{"compound": "Cd-Ta-Mo compound CdTa2Mo", "space_group": "P4/mmm, no. 123", "system": "on the lattice of CdZr2Mo", "method": "LAK", "calculated band gap [eV]": 0.0}
{"compound": "TaPt8", "space_group": "I4/mmm", "method": "DFT (r2SCAN)", "calculated band gap [eV]": 0.0}
{"compound": "Ba2IKO6", "space_group": "R-3, no. 148", "system": "+1.6% uniaxial strain along [11-20]", "method": "HSE12s", "remark": "doubtful: the cells may differ in a second way, such as a distortion that only some of them made, so their differences needn't come from the stated change", "calculated band gap [eV]": 5.1}
{"compound": "indium antimonide InSb", "space_group": "Cmcm, no. 63", "system": "-1% biaxial strain in the (010) plane", "observed": "unstrained InSb (sphalerite, F-43m): band gap 0.17 eV (300 K, direct)", "method": "DFT (PBEsol)", "calculated band gap [eV]": 0.0}